Simulation summary

## SiBrCl₂/TiSi(210) (Si termination, lattice parameters b < c < a)
rev-vdW-DF2 results
shortest Si–Ti bond length between adsorbate and surface: 2.49 Å
shortest Cl–Ti bond length between adsorbate and surface: 2.52 Å
shortest Br–Ti bond length between adsorbate and surface: 2.71 Å
maximum Cl–Si bond distance in the adsorbate: 2.28 Å
intramolecular Si–Br bond length of the adsorbed species: 2.48 Å

## fluorine incorporated in place of oxygen in an amorphous oxide of In, Ga and Zn in the atomic ratio 1:4:1, at an O site originally bonded to Ga at 1.87 Å, Ga at 2.10 Å, In at 2.18 Å, Fermi level at the conduction band minimum, against ½F2 and ½O2
HSE06 results
remark: a learned potential made the glass; not checked against measurements; one site in one model
ΔEf (charge +1): -1.40 eV
ΔEf (charge -1): 0.45 eV

## monoclinic hafnia, molybdenum interstitial migration, path: the lowest for long-range travel along one line, charge +2
r2SCAN results
remark: a rival form or path lies close; not checked against measurements
migration volume (positive if pressure raises the barrier): 10.8 Å³

## molybdenum (Im-3m), freestanding 0.46 nm thick membrane with (111) surface orientation, made, 5 atomic layers, 300 K, current along [1-21]
PBEsol on rescaled r²SCAN geometries results
remark: not checked against measurements; very sensitive to the Fermi level
width-normalised ballistic conductance for a chemical potential shift of -0.2 eV: 4.32 G₀/nm
width-normalised ballistic conductance for a chemical potential shift of -0.1 eV: 5.03 G₀/nm
width-normalised ballistic conductance for a chemical potential shift of +0.1 eV: 0.953 G₀/nm
width-normalised ballistic conductance for a chemical potential shift of +0.2 eV: 1.20 G₀/nm

## the reaction SiHI2* → SiI2* + H* on Co/Si-terminated CoSi(100)
harmonic transition-state theory on optB88-vdW//rev-vdW-DF2 results
remark: the same calculation in rev-vdW-DF2 missed its lab check on barriers
log10(kf/s⁻¹) at 200 °C: 13.0
log10(kf/s⁻¹) at 300 °C: 13.0
log10(kf/s⁻¹) at 400 °C: 13.0
common logarithm of the rate constant of the back reaction in s⁻¹ per site, at 300 °C and unit coverages: 12.3

## CH3CHCHCH2 adsorbed on Ir(111)
RPBE//rev-vdW-DF2 results
remark: the same calculation in rev-vdW-DF2 missed its lab check
formation energy ΔEf with respect to gaseous CH₄ and H₂: 3.67 eV

## rearranged OH-terminated amorphous InGaZnO₄ with 1.7 OH/nm² replaced by Cl, 1.16 nm² cell
r²SCAN+rVV10 results
remark: one patch of a glass that a learned potential made
mean net atomic charge (Bader) before modification, surface In that gains 1 added Cl neighbours: 1.98 e
average Bader charge on surface In atoms with 1 added Cl, after surface modification: 1.93 e
mean In–O back-bond length before modification, for back bonds that stay intact, surface In bonded to 1 of the added Cl: 2.209 Å
mean bond distance from surface In carrying 1 added Cl to its back-bonded O neighbours, intact bonds, after modification: 2.215 Å

## cation-deficient wurtzite Zn₀.₆₇Mg₀.₃₃O with 4.17% of cation sites vacant to compensate Y on 8.33% of cation sites, stress-free, one quasi-random Zn26Mg16Y4O48 cell
r²SCAN+rVV10 results
average AIM (Bader) charge of Zn: 1.27 e
average AIM (Bader) charge of Mg: 1.73 e
average AIM (Bader) charge of Y: 2.17 e
average AIM (Bader) charge of O: -1.45 e